First-principles data

CsCl-type MgLi (110) surface, 19.4 Å slab
functional: MEAM (force field)
surface energy: 0.6 J/m2

B2 KI (110) surface, 9.2 Å slab
functional: r2SCAN+D4
computed smallest direct gap: 3.687 eV
measured: bulk KI (rock salt, Fm-3m): band gap 6.34 eV (mostly low-temperature values)